DFT results

| compound | space group | method | electron band mass [m_0] |
|---|---|---|---|
| B2BrCl5 | No. 6 | r²SCAN+rVV10 | 2.60 |